First-principles data

Within r²SCAN, an O atom (bonded to 1 In, 2 Ga and 1 Zn; 3.26 Å from the defect) at an O vacancy holding one H (charge +1; as H on metal; the missing O was bonded to 1 In, 1 Ga and 1 Zn; nearest metals Ga at 2.0 Å, In at 2.3 Å, Zn at 2.5 Å, Ga at 2.8 Å and Ga at 3.2 Å) in amorphous InGaZnO₄ (a-InGaZnO₄) (remark: such values missed their lab check; a learned potential made the glass; the sign means little, as η is near 1) is found to have a quadrupole coupling C_Q of ¹⁷O of -1.33 MHz and a field-gradient asymmetry η of 0.95. Within transition-state theory on rev-vdW-DF2//r²SCAN+rVV10, the reaction Mo(NtBu)2(NMe2)2 → Mo(NtBu)2(NMe2)* + NMe2* (Mo(NtBu)2(NMe2)2 = bis(tert-butylimido)bis(dimethylamido)molybdenum) at a full inhibitor layer of butanethiol (bound by BuSH → C4H9S* + ½ H2; 5.9 per nm²), less one molecule per cell, on clean molybdenum (110) surface (in-plane cell area 1.54 nm², pressure of the gas 10 Pa) (remark: not checked against measurements; a structure isn't fully relaxed; a surface atom is drawn up, over an unknown barrier; from a constrained structure, not a true saddle; its electronic state is in doubt; with estimated vibrations) is found to have a Arrhenius activation energy of the reaction from the adsorbed state (250 °C) of 6.22 eV, a log10 of the rate constant of the reaction from the adsorbed state in s⁻¹ (250 °C) of -51.4 and a log10 of the reaction probability per collision (250 °C) of -65.7. Within rev-vdW-DF2//r²SCAN+rVV10, the reaction O-SiH2(NHtBu)* + H2O → O-SiH2(OH)* + tBuNH2 (co-reactant's ligand exchange; following O-H* + SiH2(NHtBu)2 → O-SiH2(NHtBu)* + tBuNH2; the grafted Si is bonded to one O of the surface) on OH-terminated α-cristobalite SiO₂(101), 4.9 single SiOH/nm² (surface supercell of 1.63 nm²) (remark: r2SCAN+rVV10 missed its lab check on barriers; the saddle covers only part of the step) is found to have an activation barrier (from the adsorbed state) of 0.54 eV, a transition-state energy (relative to the separated reactants) of -0.18 eV, a reverse barrier (from the adsorbed products) of 1.02 eV and an overall barrier (largest rise from any state to a later one, desorption included) of 0.89 eV. A Zn atom (bonded to 4 O; to 5 O without the defect; 2.38 Å from the defect) at an O vacancy (charge +2; the missing O was bonded to 1 In, 1 Ga and 2 Zn; nearest metals Zn at 2.4 Å, Zn at 2.4 Å, Ga at 2.6 Å, Zn at 3.3 Å and Ga at 3.4 Å) in amorphous multicomponent oxide with In, Ga and Zn cations in a mole ratio of 1:1:2 was studied in r²SCAN (remark: such values missed their lab check; a learned potential made the glass; includes a lasting rearrangement of the glass), where its quadrupole coupling C_Q of ⁶⁷Zn equals -23.0 MHz and its field-gradient asymmetry η equals 0.20. GaF(OH)⁻ formation through loss of neutral OH in DEA to gaseous GaF(OH)₂ was studied in B2GP-PLYP-D3(BJ)//ωB97X-D3(BJ) (remark: not checked against measurements), where its thermochemical threshold energy at 0 K equals 1.86 eV. cyclic surface species [CH(SiI₃)CHCHCHCH] on the Si termination of TaSi₂(101̄2) was studied in rev-vdW-DF2 (remark: this method missed its lab check on binding energies), where its harmonic free energy of adsorption at 10 Pa (200 °C) equals 0.13 eV, its harmonic free energy of adsorption at 10 Pa (300 °C) equals 0.46 eV and its harmonic free energy of adsorption at 10 Pa (400 °C) equals 0.79 eV. The reaction O-H* + MoF6 → O-MoF5* + HF at a full inhibitor layer of butylphosphonic acid (bound by BuPO3H2 + OH* → PC4H10O3* + H2O; 5.4 per nm²), less one molecule per cell, on amorphous Al₂O₃ film surface with an areal OH density of 7.2/nm² (in-plane cell area 1.11 nm², pressure of the gas 10 Pa) was studied in transition-state theory on rev-vdW-DF2//r²SCAN+rVV10 (remark: not checked against measurements; one patch of a glass that a learned potential made; the reference layer relaxed to a lower form; the slab has a lower form; with estimated vibrations), where its log10 of the net rate per site in s⁻¹, ignoring competing reactions (250 °C) equals -7.1, its log10 of the net rate per site in s⁻¹, ignoring competing reactions (400 °C) equals -5.9 and its log10 of the net rate per site in s⁻¹, ignoring competing reactions (550 °C) equals -5.1. The etch step *WOCl2 + *Cl → WOCl3(g) (the W is an adatom, and takes Cl from the terrace) on W(110) with a terrace Cl density of 0.9 per nm² (cell area 1.13 nm²) was studied in transition-state theory on RPBE//r²SCAN+rVV10 (remark: not checked against measurements; a higher saddle may lie on the way; the products lie above the transition state), where its log10 of the rate constant of crossing the barrier in s⁻¹ (25 °C) equals -7.4, its log10 of the rate constant of crossing the barrier in s⁻¹ (250 °C) equals 1.2 and its log10 of the rate constant of crossing the barrier in s⁻¹ (600 °C) equals 5.8. SiCl4 adsorbed on bare Si(100), with buckled dimers (p(2×2)) (coverage 0.85 per nm², reacted: split into SiCl3 (on Si) and Cl (on Si), 1 Si-Cl bond opened) was studied in HSE06-D3//r²SCAN+rVV10 (remark: the same calculation in r2SCAN+rVV10 missed its lab check; other products may be lower), where its reactive adsorption energy from the gas (negative if exothermic) equals -2.81 eV. Within RPBE//rev-vdW-DF2, the reaction Ru(tmm)(CO)* → Ru(CO)* + tmm* on Ru(10-11) (tmm: trimethylenemethane) (remark: this method puts whole depositions too far uphill) is found to have a reaction energy (each species adsorbed separately) of 0.02 eV. a freestanding (110)-oriented HfO₂ thin film 16 cation layers thick, cut from the ferroelectric orthorhombic Pca2_1 phase (c as the polar axis, unpassivated) was studied in r²SCAN+rVV10 (remark: not checked against measurements), where its mean bond length in cation layer 1 (counted from the surface, mean of both faces) equals 2.061 Å, its mean bond length in cation layer 2 (counted from the surface, mean of both faces) equals 2.126 Å, its mean bond length in cation layer 3 (counted from the surface, mean of both faces) equals 2.126 Å, its mean bond length in cation layer 4 (counted from the surface, mean of both faces) equals 2.131 Å, its mean bond length in cation layer 5 (counted from the surface, mean of both faces) equals 2.130 Å and its mean bond length in cation layer 6 (counted from the surface, mean of both faces) equals 2.130 Å. TiH₂F⁻(g) → TiH₂(g) + F⁻(g) was studied in ωB97M-V//ωB97X-D3(BJ) (remark: not checked against measurements), where its dissociation energy at 0 K equals 4.09 eV.